{"compound": "interstitial H in a non-crystalline In-Ga-Zn mixed oxide (In:Ga:Zn = 3:2:1 by moles of metal)", "system": "q = -1, H attached to an O that binds Zn at 2.00 Å, In at 2.26 Å and In at 2.34 Å, with the second-nearest O 1.83 Å from H", "method": "r2SCAN meta-GGA", "remark": "a learned potential made the glass; this method's wavenumbers just missed their lab check", "harmonic vibrational frequency of the O-H stretch [cm-1]": 3443, "d(O–H) [angstrom]": 0.980, "QB(H) [e]": 0.59}